Calculated properties

Compound	Space group	Case	Method	Remark	Result	observed
bismuth indate	Pnma, orthorhombic	-	HSE06@PBE	-	theoretical direct gap Eg,dir 3.606 eV	-
niobium(IV) sulfide	-	neutral point defect V_Nb in a sheet, 36-atom cell	PBEsol	doubtful	average DOS within approximately ±0.4 eV of the Fermi level 0.643 states/eV per atom	-
ordered Hf0.75Zr0.25	P-6m2, hexagonal	(11-20) surface, 6.4 Å film	PET-OMat-S (machine-learned potential)	-	γ_surf 1.80 J m⁻²	-
1T-SnSSe	-	-	r2SCAN+rVV10	-	average electron effective mass 0.37 m_0	-
ordered GaAs0.75Sb0.25	Cm, monoclinic	(010) surface, 10.2 Å film	SevenNet-l3i5 (machine-learned potential)	-	γ_surf 0.45 J m⁻²	-
SnPbO2	P4/nmm, tetragonal	neutral point defect Sn_i, 32-atom cell	PBE+D3(BJ)	-	maximum atomic displacement in the host lattice 2.312 Å	-
bismuth tellurium chloride	P6_3mc, hexagonal	two-dimensional structure, 2 layers	SevenNet-0+D3(BJ) (machine-learned potential)	-	cleavage energy Ecl 0.26 J m⁻²	-
Heusler LiPd2Ga	Fm-3m	neutral Ga vacancy, 32-atom cell	PBE	doubtful	average DOS within approximately ±0.4 eV of the Fermi level 0.298 states/eV per atom	-
α-sodium vanadium trioxide	-	-	PBEsol	-	mean Na–neighbor distance (6 nearest neighbors) 2.427 Å	-
Si5Ge2Sn3	R3m	-	revPBE	-	average DOS within approximately ±0.4 eV of the Fermi level 0.068 states/eV per atom	-
RuNi2AgAl4	P4/mmm	Cu substituting for Ag, 1 in 4	PBE	doubtful: it includes the strain energy of another functional's geometry	substitution energy -0.75 eV	-
TaNb2CN2	I4mm, tetragonal	(110) surface, 4.4 Å film	PBEsol	-	work function Φ 3.43 eV	-
CaMgF4	I41md	Cu substituting for Ca, 1 in 4	MACE-MPA-0 (machine-learned potential)	-	substitution energy 7.26 eV	-
Zn5S4Te	I-4m2	(100) surface, 7.8 Å film	PBEsol	doubtful: the cells may differ in a second way, such as a distortion that only some of them made, so their differences needn't come from the stated change	theoretical direct gap Eg,dir 1.420 eV	-
Sc2InYN4	Pmm2, orthorhombic	-	LDA	-	bulk modulus B 202 GPa	-
Al2Ni3Ti	P-3m1, trigonal	-	PBEsol	-	unit-cell parameter a 4.095 Å; lattice parameter c 5.021 Å; calculated density 6.330 g/cc; mean nearest-neighbour distance 2.494 Å; shortest interatomic contact 2.492 Å	-
WTa	Pm-3m, cubic	neutral point defect Ta_W, 32-atom cell, W-rich	PBE	-	formation energy 0.38 eV	-
SnZrMn2O6	R3, rhombohedral	-	PBEsol	not the ground state	average electron effective mass 0.38 m_0	-
α-cristobalite silicon(IV) oxide	-	(001) surface, 7.1 Å film	HSE06@PBE	-	CBM depth below vacuum 4.18 eV	SiO2 (phase not stated): electron affinity 0.9 eV
aluminium nitride	F-43m, cubic	point defect Ge_Al, 3.7% Ge	PBEsol	-	theoretical max. energy gap near EF 3.129 eV; theoretical gap between the highest occupied and lowest unoccupied levels 0.000 eV	undoped AlN (zinc blende, F-43m): band gap 5.34 eV (indirect)
C	Fd-3m	(110) surface, 12.6 Å film, hydrogen-capped	PBE0@PBE	-	ionization potential 3.92 eV	-
NiSnSb2	R3m	-	LDA	-	unit-cell parameter a 4.175 Å; lattice parameter c 21.42 Å; calculated density 6.484 g/cc; mean nearest-neighbour distance 2.520 Å; shortest interatomic contact 2.409 Å	-
B6AlInP4As4	P1	-	PBEsol	doubtful: the average over energy may be far from the value at the Fermi level itself, and can even change the other way	average DOS within approximately ±0.4 eV of the Fermi level 0.104 states/eV per atom	-
La4Pb3	I-43d	Ag substituting for Pb, 1 in 12	r2SCAN	-	average DOS within approximately ±0.4 eV of the Fermi level 0.618 states/eV per atom	-